Calculated properties

formula & space group & method & maximum PM-phase persistent d-shell moment [μ_B] & largest instantaneous d-shell magnetic moment [μ_B] & quasiparticle mass enhancement \\
\hline
rhombohedral Ti$_{2}$Te$_{3}$ & R-3, No. 148 & PBEsol+DMFT & 0.315 & 1.655 & 1.295 \\